Q: What does PBEsol on HSE06 geometries give for osmium substituting for zirconium (Os$_{\mathrm{Zr}}$) in monoclinic ZrO$_{2}$ (charge +2, spin 1, about C1 symmetry, nucleus: Zr with 7 O at 2.04 to 2.27 Å, 3.46 Å from the atom with the most spin) (remark: hardly checked against measurements for such a metal; the isotropic part lacks core polarization)?
A: The axial hyperfine parameter b of ⁹¹Zr (defined by A∥ = a + 2b) is -1.20 MHz.

Q: What does DD-PBE0 on HSE06 geometries give for the aluminum-silicon pair (Al$_{\mathrm{Hf}}$–Si$_{\mathrm{Hf}}$) in ordered Hf$_{0.5}$Zr$_{0.5}$O$_{2}$ (space group Pc, No. 7) (polar orthorhombic phase, Hf and Zr in alternate (001) planes, charge 0, spin 1/2, about C1 symmetry, nucleus: Zr with 7 O at 2.02 to 2.37 Å, 2.15 Å from the atom with the most spin) (remark: a lower, rearranged state exists; the isotropic part lacks core polarization)?
A: The axial hyperfine parameter b of ⁹¹Zr (defined by A∥ = a + 2b) is -0.61 MHz.